Simulation summary

β-NaHSO4, neutral V_Na, Na-rich growth conditions by r2SCAN → E_f 6.2 eV
ScxY1−xSi (x = 0.5) (space group Cmcm, #63), randomly substituted solid solution by r2SCAN → mixing energy per atom (ΔE_mix) 30.1 meV per atom, symmetric Margules parameter W 0.241 eV per shared site, crystal density 3.95 g cm⁻³, relative volume deviation from Vegard's law 0.5 %